First-principles data

gaseous SnMe3I⁻ (doublet, anion of: iodotrimethyltin) was studied in ωB97X-D3(BJ), where its highest Hirshfeld spin population among the methyl ligands equals 0.16 and its Hirshfeld spin population ρ_spin(I) equals 0.23. Within ωB97X-D3(BJ), gaseous AlMe3(NMe3)⁺ (doublet, cation of: trimethyl(trimethylamine)aluminium) is found to have a highest Hirshfeld spin population among the methyl ligands of 0.77 and a Hirshfeld spin population on the trimethylamine ligand of 0.01.